Calculated properties

According to HSE06, CsRbI2O6 [Pm] has an optical absorption threshold at 10 per micron of 4.915 eV, a reflectance (589 nm) of 8.123 %, a n(589 nm) of 1.797, an Im(ñ) at 589 nm of 0.000, a n(193 nm) of 1.966 and an Im(ñ) at 193 nm of 0.621. According to GGA-PBEsol, Hg4ZnSeTe4 [I-4m2] has a cell volume per atom of 32.1 Å3/atom.